DFT results

AlBa3P3 (space group Pnma) / r2SCAN+rVV10 / mh* (∥ b): 0.64 mₑ / c-axis hole effective mass: 1.9 mₑ / hole eff. mass (a direction): 7.3 mₑ
C12H9Br3N2Zn (space group P-1) / r2SCAN+rVV10 / valence-band hole effective mass at an angle of 3° to a: 3.1 mₑ / hole effective mass at 15° from the normal to the ab plane: 13 mₑ / mh* (14° from b*): 48 mₑ
S4Tl2UY (space group P2/m) / r2SCAN+rVV10 / mh* (∥ b): 0.24 mₑ / hole effective mass along [101]: 16 mₑ
C15H14N2 (space group Fdd2) / r2SCAN+rVV10 / c-axis hole effective mass: 4.2 mₑ / mh* (∥ b): 11 mₑ / hole eff. mass (a direction): 11 mₑ
AgAuF5 (space group C2/c) / r2SCAN+rVV10 / hole effective mass at 5° from [101]: 2.5 mₑ / mh* (∥ b): 5.3 mₑ / hole effective mass at 16° from [10−1]: 10 mₑ
Mn2PdI6 (space group P-31m) / r2SCAN+U+rVV10 / hole eff. mass (ab plane): 4.0 mₑ / c-axis hole effective mass: 3.9 mₑ
BaIn2Te4 (space group P4/nbm) / r2SCAN+rVV10 / hole eff. mass (ab plane): 1.0 mₑ / c-axis hole effective mass: 0.57 mₑ
AgF6Fr (space group R-3m) / r²SCAN / hole eff. mass (ab plane): 10 mₑ / c-axis hole effective mass: 2.8 mₑ
F8LiRb3Zn2 (space group P-3m1) / r²SCAN / hole eff. mass (ab plane): 6.1 mₑ
CrF4Li (space group I41md) / r2SCAN+U / hole eff. mass (ab plane): 22 mₑ / c-axis hole effective mass: 36 mₑ
Ni(NH3)2Br2 (space group C2/m) / r2SCAN+U+rVV10 / c-axis hole effective mass: 1.6 mₑ / mh* (∥ b): 4.1 mₑ / hole eff. mass (a direction): 50 mₑ
NaS4TlW (space group P21/m) / r2SCAN+rVV10 / mh* (∥ b): 0.59 mₑ / effective hole mass mh along the reciprocal axis a*: 3.7 mₑ / c-axis hole effective mass: 12 mₑ